Ga5P4Sb (Imm2, #44), -0.5% biaxial strain parallel to (100) by DD-r²SCANH => theoretical band gap 1.5 eV
Cd4S5Sn (Imm2, #44) by DFT (PBEsol) => mean electron effective mass 0.68 m_e